First-principles data

Calculations on CN-covered Rh(100) (1.16 nm² cell) with optB88-vdW//rev-vdW-DF2 (remark: lies above a mixture of thinner and denser layers in rev-vdW-DF2) yield a mean energy of formation per adspecies at a surface density of 7.7 nm⁻², relative to CH4(g), NH3(g) and H2(g) of 1.98 eV, a mean energy of formation per adspecies at a surface density of 11.2 nm⁻², relative to CH4(g), NH3(g) and H2(g) of 2.64 eV and a mean energy of formation per adspecies at a surface density of 12.0 nm⁻², relative to CH4(g), NH3(g) and H2(g) of 2.83 eV.

Calculations on the band of the symmetric Ru-Al stretch of Al bonded to C, O and three Ru (mixed with the skeletal bend at Al bonded to C, O and three Ru; motion of the slab's own bonds; one mode per cell) at the reacting site after the step AlMe2(OiPr) → AlMe(OiPr)* + Me* on clean Ru(0001) (1.0 nm² cell) with r2SCAN+rVV10 (remark: not checked against measurements; the product may have lower forms) yield an infrared intensity per cell for polarization perpendicular to the surface of 5.7 km/mol.